Calculated properties

Formula, Functional, Remark, Upper-limit log10 k (k in s⁻¹) at 300 °C with 100 Pa of N2 as bath gas
gas-phase reaction SiI3CH2CHCH2 → SiI2CH2CHCH2 + I, a collision-limit estimate on PBE0-D3(BJ) with Lindemann falloff, not checked against measurements, -9.0